We ran DFT-r2SCAN on B on C's site next to interstitial C in 4H-SiC [P63mc] (4H polytype, charge -1, on the C site with 4 Si at 1.89 Å) (remark: such values missed their lab check) and found that its C 1s initial-state CLS (binding-energy scale, perfect-crystal reference) of one atom at a distance of 0.7 Å from the defect centre is -1.79 eV, its C 1s initial-state CLS (binding-energy scale, perfect-crystal reference) of one atom at a distance of 2.9 Å from the defect centre is -0.65 eV, its mean initial-state C 1s binding energy shift of 2 atoms at 3.0 Å from the defect centre, relative to the pristine crystal is -0.94 eV, its C 1s initial-state CLS (binding-energy scale, perfect-crystal reference) of one atom at a distance of 3.1 Å from the defect centre is -0.42 eV, its initial-state C 1s core-level binding-energy shift relative to the perfect crystal (single atom 3.2 Å from the defect center, lower value of the 2 inequivalent sites at that distance) is -0.45 eV and its initial-state C 1s core-level binding energy shift relative to the pristine crystal for an atom 3.2 Å from the defect center (higher value of 2 inequivalent site types at that distance) is -0.39 eV. We ran DFT-r2SCAN on the complex formed by a C self-interstitial and a C self-interstitial (C_i–C_i) in cubic diamond (carbon) (defect charge of 0) (remark: such values missed their lab check) and found that its carbon 1s initial-state chemical shift in binding energy, referenced to the perfect lattice and averaged over the 2 atoms in the lower-valued of 2 distinct sets lying 2.8 Å from the centre of the defect is -0.37 eV, its initial-state C 1s core-level binding energy shift relative to the pristine crystal for an atom 2.8 Å from the defect center (higher value of 2 inequivalent site types at that distance) is -0.03 eV, its C 1s initial-state CLS (binding-energy scale, perfect-crystal reference) of one atom at a distance of 2.9 Å from the defect centre is -0.04 eV and its C 1s initial-state CLS (binding-energy scale, perfect-crystal reference) of one atom at a distance of 3.4 Å from the defect centre is -0.26 eV.